Simulation summary

When Cs5InTe4 (P-42m) is calculated with r2SCAN+rVV10, the heat of formation is -0.97 eV per atom.